At the HSE06+SOC level, electrons in potassium diuranate [P2₁/c] shows a Seebeck coefficient at 900 K (doping 1e+18 per cm³) of -711 μV/K, a Seebeck coefficient at 900 K (doping 1e+19 per cm³) of -513 μV/K, a Seebeck coefficient at 900 K (doping 1e+20 per cm³) of -315 μV/K and a Seebeck coefficient at 900 K (doping 1e+21 per cm³) of -117 μV/K.
According to HSE06+SOC, holes in ordered Mg₀.₇₅Zn₀.₂₅O [R3̄m] has a Seebeck coefficient at 900 K (doping 1e+18 per cm³) of 841 μV/K, a Seebeck coefficient at 900 K (doping 1e+19 per cm³) of 643 μV/K, a Seebeck coefficient at 900 K (doping 1e+20 per cm³) of 445 μV/K and a Seebeck coefficient at 900 K (doping 1e+21 per cm³) of 254 μV/K.
According to HSE06+SOC, electrons in hexagonal barium dibromide has a Seebeck coefficient at 900 K (doping 1e+18 per cm³) of -560 μV/K, a Seebeck coefficient at 900 K (doping 1e+19 per cm³) of -363 μV/K and a Seebeck coefficient at 900 K (doping 1e+20 per cm³) of -178 μV/K.
At the r2SCAN+SOC level, holes in YSiTe₃ [P3̄1m] (remark: The undoped crystal's own electrons and holes change the coefficient by 10 μV/K or more up to 10¹⁸ per cm³ at 900 K, and the second set's often at heavier doping and lower temperature too. Those values hang on the gap, and on giving electrons and holes the same relaxation time. r2SCAN usually makes a gap too narrow. HSE06 gives these bands a gap of 1.21 eV) shows a Seebeck coefficient at 900 K (doping 1e+18 per cm³) of 312 μV/K, a Seebeck coefficient at 900 K (doping 1e+19 per cm³) of 470 μV/K, a Seebeck coefficient at 900 K (doping 1e+20 per cm³) of 284 μV/K and a Seebeck coefficient at 900 K (doping 1e+21 per cm³) of 113 μV/K.
At the HSE06+SOC level, electrons in magnesium platinum fluoride (MgPtF₆) [R3̄] shows a Seebeck coefficient at 900 K (doping 1e+18 per cm³) of -854 μV/K, a Seebeck coefficient at 900 K (doping 1e+19 per cm³) of -655 μV/K, a Seebeck coefficient at 900 K (doping 1e+20 per cm³) of -457 μV/K and a Seebeck coefficient at 900 K (doping 1e+21 per cm³) of -258 μV/K.
At the r2SCAN+SOC level, holes in Li₃VO₄·6H₂O [R3] (remark: The holes are so heavy that they may hop rather than move in bands, which the calculation assumes) shows a Seebeck coefficient at 900 K (doping 1e+18 per cm³) of 881 μV/K, a Seebeck coefficient at 900 K (doping 1e+19 per cm³) of 683 μV/K, a Seebeck coefficient at 900 K (doping 1e+20 per cm³) of 484 μV/K and a Seebeck coefficient at 900 K (doping 1e+21 per cm³) of 284 μV/K.
At the HSE06+SOC level, electrons in SnCdSbP [Cc] shows a Seebeck coefficient at 900 K (doping 1e+18 per cm³) of -277 μV/K and a Seebeck coefficient at 900 K (doping 1e+19 per cm³) of -145 μV/K.
At the r2SCAN+SOC level, holes in Mg3(AsO4)2 [P21/c] (remark: The holes are so heavy that they may hop rather than move in bands, which the calculation assumes) shows a Seebeck coefficient at 900 K (doping 1e+18 per cm³) of 889 μV/K, a Seebeck coefficient at 900 K (doping 1e+19 per cm³) of 690 μV/K, a Seebeck coefficient at 900 K (doping 1e+20 per cm³) of 492 μV/K and a Seebeck coefficient at 900 K (doping 1e+21 per cm³) of 292 μV/K.
At the HSE06+SOC level, holes in BaSn₂ intermetallic [P3̄m1] shows a Seebeck coefficient at 900 K (doping 1e+18 per cm³) of 0 μV/K, a Seebeck coefficient at 900 K (doping 1e+19 per cm³) of 8 μV/K and a Seebeck coefficient at 900 K (doping 1e+20 per cm³) of 57 μV/K.
At the HSE06+SOC level, electrons in barium strontium antimonide (BaSr₂Sb₂) [P3̄m1] shows a Seebeck coefficient at 900 K (doping 1e+18 per cm³) of -678 μV/K, a Seebeck coefficient at 900 K (doping 1e+19 per cm³) of -481 μV/K, a Seebeck coefficient at 900 K (doping 1e+20 per cm³) of -286 μV/K and a Seebeck coefficient at 900 K (doping 1e+21 per cm³) of -116 μV/K.
At the HSE06+SOC level, electrons in dodecacalcium hepta-aluminate [I4̄] shows a Seebeck coefficient at 900 K (doping 1e+18 per cm³) of -554 μV/K, a Seebeck coefficient at 900 K (doping 1e+19 per cm³) of -357 μV/K and a Seebeck coefficient at 900 K (doping 1e+20 per cm³) of -172 μV/K.
According to r2SCAN+SOC, holes in OsAl₂ intermetallic [I4/mmm] (remark: The undoped crystal's own electrons and holes change the coefficient by 10 μV/K or more up to 10¹⁸ per cm³ at 600 K and up to 10¹⁹ at 900 K, and the second set's often at heavier doping and lower temperature too. Those values hang on the gap, and on giving electrons and holes the same relaxation time. HSE06 gives these bands a gap of 1.05 eV) has a Seebeck coefficient at 900 K (doping 1e+18 per cm³) of 191 μV/K, a Seebeck coefficient at 900 K (doping 1e+19 per cm³) of 308 μV/K, a Seebeck coefficient at 900 K (doping 1e+20 per cm³) of 232 μV/K and a Seebeck coefficient at 900 K (doping 1e+21 per cm³) of 114 μV/K.
At the HSE06+SOC level, holes in PbFCl-type barium hydride chloride shows a Seebeck coefficient at 900 K (doping 1e+18 per cm³) of 805 μV/K, a Seebeck coefficient at 900 K (doping 1e+19 per cm³) of 607 μV/K, a Seebeck coefficient at 900 K (doping 1e+20 per cm³) of 409 μV/K and a Seebeck coefficient at 900 K (doping 1e+21 per cm³) of 214 μV/K.
At the r2SCAN+SOC level, holes in Ba2InTaO6 [Fm-3m] shows a Seebeck coefficient at 900 K (doping 1e+18 per cm³) of 868 μV/K, a Seebeck coefficient at 900 K (doping 1e+19 per cm³) of 670 μV/K, a Seebeck coefficient at 900 K (doping 1e+20 per cm³) of 472 μV/K and a Seebeck coefficient at 900 K (doping 1e+21 per cm³) of 275 μV/K.
At the r2SCAN+SOC level, electrons in barium gallium tin arsenide (Ba₂GaSnAs) [P2₁/m] (remark: The undoped crystal's own electrons and holes change the coefficient by 10 μV/K or more up to 10¹⁹ per cm³ at 300 K, up to 10²⁰ at 600 K and up to 10²⁰ at 900 K, and the second set's often at heavier doping and lower temperature too. Those values, of which some even have their sign reversed, hang on the gap, and on giving electrons and holes the same relaxation time. r2SCAN usually makes a gap too narrow. HSE06 gives these bands a gap of 0.22 eV) shows a Seebeck coefficient at 900 K (doping 1e+18 per cm³) of 16 μV/K, a Seebeck coefficient at 900 K (doping 1e+19 per cm³) of 9 μV/K, a Seebeck coefficient at 900 K (doping 1e+20 per cm³) of -65 μV/K and a Seebeck coefficient at 900 K (doping 1e+21 per cm³) of -100 μV/K.
According to HSE06+SOC, holes in strontium tin fluoride (SrSnF₆) [Fm3̄m] (remark: The holes are so heavy that they may hop rather than move in bands, which the calculation assumes) has a Seebeck coefficient at 900 K (doping 1e+18 per cm³) of 909 μV/K, a Seebeck coefficient at 900 K (doping 1e+19 per cm³) of 711 μV/K, a Seebeck coefficient at 900 K (doping 1e+20 per cm³) of 512 μV/K and a Seebeck coefficient at 900 K (doping 1e+21 per cm³) of 313 μV/K.
According to r2SCAN+SOC, electrons in SrCaZnSb2 [Cmc21] (remark: The undoped crystal's own electrons and holes change the coefficient by 10 μV/K or more up to 10¹⁹ per cm³ at 600 K and up to 10¹⁹ at 900 K, and the second set's often at heavier doping and lower temperature too. Those values hang on the gap, and on giving electrons and holes the same relaxation time. r2SCAN usually makes a gap too narrow. HSE06 gives these bands a gap of 0.42 eV) has a Seebeck coefficient at 900 K (doping 1e+18 per cm³) of -59 μV/K, a Seebeck coefficient at 900 K (doping 1e+19 per cm³) of -191 μV/K and a Seebeck coefficient at 900 K (doping 1e+20 per cm³) of -152 μV/K.
At the HSE06+SOC level, electrons in yttrium orthoscandate [Ibca] shows a Seebeck coefficient at 900 K (doping 1e+18 per cm³) of -609 μV/K, a Seebeck coefficient at 900 K (doping 1e+19 per cm³) of -412 μV/K, a Seebeck coefficient at 900 K (doping 1e+20 per cm³) of -224 μV/K and a Seebeck coefficient at 900 K (doping 1e+21 per cm³) of -84 μV/K.
At the HSE06+SOC level, electrons in AgLaSrTe₂S [Cmcm] shows a Seebeck coefficient at 900 K (doping 1e+18 per cm³) of -577 μV/K, a Seebeck coefficient at 900 K (doping 1e+19 per cm³) of -380 μV/K, a Seebeck coefficient at 900 K (doping 1e+20 per cm³) of -196 μV/K and a Seebeck coefficient at 900 K (doping 1e+21 per cm³) of -67 μV/K.
At the r2SCAN+SOC level, electrons in AuAsTe [Pca2₁] (remark: The undoped crystal's own electrons and holes change the coefficient by 10 μV/K or more up to 10¹⁸ per cm³ at 600 K and up to 10¹⁹ at 900 K, and the second set's often at heavier doping and lower temperature too. Those values hang on the gap, and on giving electrons and holes the same relaxation time. r2SCAN usually makes a gap too narrow. HSE06 gives these bands a gap of 0.72 eV) shows a Seebeck coefficient at 900 K (doping 1e+18 per cm³) of -91 μV/K, a Seebeck coefficient at 900 K (doping 1e+19 per cm³) of -274 μV/K, a Seebeck coefficient at 900 K (doping 1e+20 per cm³) of -243 μV/K and a Seebeck coefficient at 900 K (doping 1e+21 per cm³) of -121 μV/K.
According to HSE06+SOC, holes in barium yttrium scandium sulfide (Ba₂YScS₅) [Cmc2₁] has a Seebeck coefficient at 900 K (doping 1e+18 per cm³) of 650 μV/K, a Seebeck coefficient at 900 K (doping 1e+19 per cm³) of 452 μV/K, a Seebeck coefficient at 900 K (doping 1e+20 per cm³) of 261 μV/K and a Seebeck coefficient at 900 K (doping 1e+21 per cm³) of 106 μV/K.
According to r2SCAN+SOC, electrons in cesium hexafluoroaurate(V) [R3̄] (remark: The electrons are so heavy that they may hop rather than move in bands, which the calculation assumes) has a Seebeck coefficient at 900 K (doping 1e+18 per cm³) of -864 μV/K, a Seebeck coefficient at 900 K (doping 1e+19 per cm³) of -666 μV/K, a Seebeck coefficient at 900 K (doping 1e+20 per cm³) of -467 μV/K and a Seebeck coefficient at 900 K (doping 1e+21 per cm³) of -266 μV/K.
According to r2SCAN+SOC, holes in mercury phosphide (HgP₂) [R3m] (remark: The undoped crystal's own electrons and holes change the coefficient by 10 μV/K or more up to 10¹⁸ per cm³ at 600 K and up to 10¹⁹ at 900 K, and the second set's often at heavier doping and lower temperature too. Those values, of which some even have their sign reversed, hang on the gap, and on giving electrons and holes the same relaxation time. r2SCAN usually makes a gap too narrow. HSE06 gives these bands a gap of 0.66 eV) has a Seebeck coefficient at 900 K (doping 1e+18 per cm³) of -91 μV/K, a Seebeck coefficient at 900 K (doping 1e+19 per cm³) of 232 μV/K, a Seebeck coefficient at 900 K (doping 1e+20 per cm³) of 408 μV/K and a Seebeck coefficient at 900 K (doping 1e+21 per cm³) of 215 μV/K.
According to r2SCAN+SOC, electrons in K4I2O9 [P63/mmc] has a Seebeck coefficient at 900 K (doping 1e+18 per cm³) of -590 μV/K, a Seebeck coefficient at 900 K (doping 1e+19 per cm³) of -392 μV/K, a Seebeck coefficient at 900 K (doping 1e+20 per cm³) of -202 μV/K and a Seebeck coefficient at 900 K (doping 1e+21 per cm³) of -55 μV/K.
According to HSE06+SOC, holes in magnesium hafnium titanium nitride (Mg₃HfTi₂N₆) [C2/m] has a Seebeck coefficient at 900 K (doping 1e+18 per cm³) of 690 μV/K, a Seebeck coefficient at 900 K (doping 1e+19 per cm³) of 493 μV/K, a Seebeck coefficient at 900 K (doping 1e+20 per cm³) of 302 μV/K and a Seebeck coefficient at 900 K (doping 1e+21 per cm³) of 149 μV/K.
According to r2SCAN+SOC, electrons in Sr₃Ge₂N₂ [P2₁/m] (remark: The undoped crystal's own electrons and holes change the coefficient by 10 μV/K or more up to 10²¹ per cm³ at 300 K, up to 10²¹ at 600 K and up to 10²¹ at 900 K, and the second set's often at heavier doping and lower temperature too. Those values hang on the overlap, and on giving electrons and holes the same relaxation time. r2SCAN can close a real gap. HSE06 gives these bands no gap) has a Seebeck coefficient at 900 K (doping 1e+18 per cm³) of -11 μV/K, a Seebeck coefficient at 900 K (doping 1e+19 per cm³) of -11 μV/K, a Seebeck coefficient at 900 K (doping 1e+20 per cm³) of -11 μV/K and a Seebeck coefficient at 900 K (doping 1e+21 per cm³) of -6 μV/K.
According to HSE, holes in ErAl3(BO3)4 [R32] (remark: The holes are so heavy that they may hop rather than move in bands, which the calculation assumes) has a Seebeck coefficient at 900 K (doping 1e+18 per cm³) of 970 μV/K, a Seebeck coefficient at 900 K (doping 1e+19 per cm³) of 772 μV/K, a Seebeck coefficient at 900 K (doping 1e+20 per cm³) of 574 μV/K and a Seebeck coefficient at 900 K (doping 1e+21 per cm³) of 375 μV/K.
According to HSE06+SOC, electrons in SrZr4(AsO4)6 [R-3] has a Seebeck coefficient at 900 K (doping 1e+18 per cm³) of -775 μV/K, a Seebeck coefficient at 900 K (doping 1e+19 per cm³) of -576 μV/K, a Seebeck coefficient at 900 K (doping 1e+20 per cm³) of -378 μV/K and a Seebeck coefficient at 900 K (doping 1e+21 per cm³) of -182 μV/K.
According to HSE06+SOC, holes in calcium magnesium nickel hydride (CaMgNiH₄) [P2₁3] has a Seebeck coefficient at 900 K (doping 1e+18 per cm³) of 815 μV/K, a Seebeck coefficient at 900 K (doping 1e+19 per cm³) of 617 μV/K, a Seebeck coefficient at 900 K (doping 1e+20 per cm³) of 419 μV/K and a Seebeck coefficient at 900 K (doping 1e+21 per cm³) of 220 μV/K.
At the r2SCAN+SOC level, electrons in ilmenite-type MgSnO3 [R-3] shows a Seebeck coefficient at 900 K (doping 1e+18 per cm³) of -492 μV/K, a Seebeck coefficient at 900 K (doping 1e+19 per cm³) of -297 μV/K and a Seebeck coefficient at 900 K (doping 1e+20 per cm³) of -124 μV/K.
At the r2SCAN+SOC level, electrons in ordered Cd₀.₇₅Zn₀.₂₅S [P4̄3m] shows a Seebeck coefficient at 900 K (doping 1e+18 per cm³) of -413 μV/K, a Seebeck coefficient at 900 K (doping 1e+19 per cm³) of -223 μV/K and a Seebeck coefficient at 900 K (doping 1e+20 per cm³) of -81 μV/K.
At the r2SCAN+SOC level, holes in 6R-CaGe2 [R-3m] (remark: The undoped crystal's own electrons and holes change the coefficient by 10 μV/K or more up to 10²⁰ per cm³ at 300 K, up to 10²⁰ at 600 K and up to 10²⁰ at 900 K, and the second set's often at heavier doping and lower temperature too. Those values, of which some even have their sign reversed, hang on the overlap, and on giving electrons and holes the same relaxation time. r2SCAN can close a real gap. HSE06 gives these bands no gap) shows a Seebeck coefficient at 900 K (doping 1e+18 per cm³) of -74 μV/K, a Seebeck coefficient at 900 K (doping 1e+19 per cm³) of -73 μV/K, a Seebeck coefficient at 900 K (doping 1e+20 per cm³) of -62 μV/K and a Seebeck coefficient at 900 K (doping 1e+21 per cm³) of 28 μV/K.